DFT results

amorphous InGaZnO₄ (a-InGaZnO₄), In atom (bonded to 6 O; 3.63 Å from the defect) at an O vacancy holding one H (charge -1; as H on metal; the missing O was bonded to 1 In and 3 Ga; nearest metals Ga at 2.0 Å, Ga at 2.2 Å, Ga at 2.5 Å, In at 2.5 Å and In at 2.9 Å) / HSE06 on r2SCAN geometries (remark: such values missed their lab check, which had only other elements; a learned potential made the glass; metals trap two of the electrons, and in HSE06 such forms are almost never as stable as charge +1) / ¹¹⁵In NQCC (C_Q) 238 MHz
amorphous In-Ga-Zn oxide (In:Ga:Zn = 4:1:1), In atom (bonded to 6 O at 2.06 to 2.53 Å), defect-free, quenched sample 1 / r2SCAN with semicore states (remark: such values missed their lab check, which had only other elements; a learned potential made the glass) / ¹¹⁵In NQCC (C_Q) -144 MHz
amorphous In-Ga-Zn oxide (In:Ga:Zn = 10:1:1), In atom (bonded to 6 O at 2.08 to 2.34 Å), defect-free, quenched sample 3 / HSE06 on r2SCAN geometries (remark: such values missed their lab check, which had only other elements; a learned potential made the glass) / ¹¹⁵In NQCC (C_Q) 312 MHz
amorphous In-Ga-Zn-O (In:Ga:Zn = 1:1:4), In atom (bonded to 6 O; 2.57 Å from the defect) at interstitial H (charge -1; as a hydroxyl; nearest metals In at 2.4 Å, Zn at 2.5 Å, In at 2.6 Å, Zn at 2.6 Å and Ga at 3.5 Å) / r²SCAN (remark: such values missed their lab check, which had only other elements; a learned potential made the glass; it may ionize in a larger cell; metals trap two of the electrons, and in HSE06 such forms are almost never as stable as charge +1) / ¹¹⁵In NQCC (C_Q) 254 MHz / quadrupolar asymmetry parameter ηQ 0.57
amorphous In₂O₃ (a-In₂O₃), In atom (bonded to 6 O at 2.03 to 2.36 Å), quenched sample no. 1, free of defects / HSE06 on r2SCAN geometries (remark: such values missed their lab check, which had only other elements; a learned potential made the glass) / ¹¹⁵In NQCC (C_Q) -291 MHz
a-In-Zn-O (cation ratio In:Zn = 1:2), In atom (with a share of the trapped electrons; neighbours O at 2.12, 2.13, 2.22, 2.28 and 2.52 Å; nearest metal Zn at 2.67 Å; 1.97 Å from the defect) at an O vacancy (charge 0; the missing O was bonded to 2 In and 2 Zn; nearest metals In at 2.0 Å, Zn at 2.0 Å, Zn at 2.1 Å, In at 2.4 Å and Zn at 3.4 Å) / r²SCAN (remark: such values missed their lab check, which had only other elements; a learned potential made the glass; it may ionize in a larger cell) / ¹¹⁵In NQCC (C_Q) 189 MHz / quadrupolar asymmetry parameter ηQ 0.33
a-In-Zn-O (cation ratio In:Zn = 1:1), In atom (bonded to 6 O; 3.40 Å from the defect) at an O vacancy (charge 0; the missing O was bonded to 1 In and 3 Zn; nearest metals In at 1.5 Å, Zn at 1.7 Å, Zn at 2.4 Å, Zn at 2.4 Å and In at 3.4 Å) / r²SCAN (remark: such values missed their lab check, which had only other elements; a learned potential made the glass) / ¹¹⁵In NQCC (C_Q) 244 MHz / quadrupolar asymmetry parameter ηQ 0.34
amorphous In-Ga oxide (In:Ga = 3:1), In atom (bonded to 6 O; 3.41 Å from the defect) at interstitial H (charge +1; as a hydroxyl; nearest metals Ga at 2.3 Å, In at 2.6 Å, In at 2.8 Å, In at 3.0 Å and In at 3.0 Å) / r²SCAN (remark: such values missed their lab check, which had only other elements; a learned potential made the glass) / ¹¹⁵In NQCC (C_Q) 285 MHz / quadrupolar asymmetry parameter ηQ 0.66
amorphous In-Ga-Zn-O (In:Ga:Zn = 4:2:3), In atom (bonded to 6 O at 2.03 to 2.33 Å), quenched sample no. 4, free of defects / r2SCAN with semicore states (remark: such values missed their lab check, which had only other elements; a learned potential made the glass) / ¹¹⁵In NQCC (C_Q) 279 MHz
amorphous In-Ga-Zn-O (In:Ga:Zn = 2:2:1), In atom (neighbours O at 2.13, 2.16, 2.26, 2.41 and 2.44 Å; H at 1.89 Å; nearest metal In at 3.25 Å; 1.89 Å from the defect) at interstitial H (charge -1; as H on metal; nearest metals In at 1.9 Å, In at 2.0 Å, Zn at 2.5 Å, Ga at 2.7 Å and Zn at 3.1 Å) / r²SCAN (remark: such values missed their lab check, which had only other elements; a learned potential made the glass; usually not the lowest form at this charge; includes a lasting rearrangement of the glass; the sign means little, as η is near 1) / ¹¹⁵In NQCC (C_Q) 133 MHz / quadrupolar asymmetry parameter ηQ 0.98
a-In-Zn-O (cation ratio In:Zn = 5:1), In atom (bonded to 6 O; 2.97 Å from the defect) at an O vacancy holding one H (charge +1; as H on metal; the missing O was bonded to 3 In; nearest metals In at 2.1 Å, In at 2.3 Å, In at 2.5 Å, In at 3.1 Å and In at 3.2 Å) / LAK on r2SCAN geometries (remark: such values missed their lab check, which had only other elements; a learned potential made the glass) / ¹¹⁵In NQCC (C_Q) 199 MHz
amorphous In-Ga-Zn-O (In:Ga:Zn = 2:1:1), In atom (bonded to 5 O; 3.52 Å from the defect) at an O vacancy holding two H (charge 0; as two H on metals; the missing O was bonded to 4 In; nearest metals In at 1.9 Å, In at 2.4 Å, In at 2.6 Å, In at 3.5 Å and In at 3.6 Å) / LAK on r2SCAN geometries (remark: such values missed their lab check, which had only other elements; a learned potential made the glass; includes a lasting rearrangement of the glass) / ¹¹⁵In NQCC (C_Q) 181 MHz
amorphous In-Ga-Zn oxide (In:Ga:Zn = 5:1:3), In atom (neighbours O at 2.04, 2.20, 2.21, 2.35 and 2.43 Å; H at 1.89 Å; nearest metal Zn at 3.18 Å; 1.89 Å from the defect) at an O vacancy holding one H (charge +1; as H on metal; the missing O was bonded to 3 In and 1 Zn; nearest metals Zn at 1.6 Å, In at 2.1 Å, In at 2.6 Å, Zn at 3.0 Å and In at 3.0 Å) / r²SCAN (remark: such values missed their lab check, which had only other elements; a learned potential made the glass) / ¹¹⁵In NQCC (C_Q) -282 MHz / quadrupolar asymmetry parameter ηQ 0.68
amorphous In-Ga-Zn-O (In:Ga:Zn = 1:1:2), In atom (bonded to 4 O and 1 H; to 5 O without the defect; 1.80 Å from the defect) at an O vacancy holding two H (charge 0; as two H on metals; the missing O was bonded to 3 In and 1 Zn; nearest metals In at 2.1 Å, Zn at 2.3 Å, In at 2.5 Å, In at 2.6 Å and Zn at 3.4 Å) / HSE06 on r2SCAN geometries (remark: such values missed their lab check, which had only other elements; a learned potential made the glass; includes a lasting rearrangement of the glass) / ¹¹⁵In NQCC (C_Q) -206 MHz
amorphous In-Ga-Zn-O (In:Ga:Zn = 3:1:2), In atom (bonded to 6 O; 3.87 Å from the defect) at an O vacancy (charge 0; the missing O was bonded to 3 In; nearest metals In at 1.8 Å, In at 1.8 Å, In at 2.1 Å, Ga at 3.6 Å and Zn at 3.7 Å) / LAK on r2SCAN geometries (remark: such values missed their lab check, which had only other elements; a learned potential made the glass; the sign means little, as η is near 1) / ¹¹⁵In NQCC (C_Q) -171 MHz